Simulation summary

## near-interface dangling-bond defect on a Si atom bonded to three O atoms, in SiO2 on the polar (0001)/(000-1) surfaces of 4H-SiC, 4.6 Å into the amorphous SiO2 from interface 1, the Si face, (0001), of 4H-SiC against SiO2, total charge 0, reaction: Si-H + H2O → Si-OH + H2
DFT-r2SCAN results
remark: one path at one site in one model; not checked against measurements
activation barrier in the forward direction: 1.81 eV
reverse barrier: 2.57 eV
ΔE_rxn: -0.75 eV

## host O atom near the interface of a-SiO2 on a-InGaZnO4, 0.3 Å into the amorphous SiO2 from interface 1, total charge +1, reaction: O-H → H on another O, sought towards the channel's middle
DFT-r2SCAN results
remark: one path at one site in one model; not checked against measurements
activation barrier in the forward direction: 0.43 eV
reverse barrier: 0.91 eV
ΔE_rxn: -0.48 eV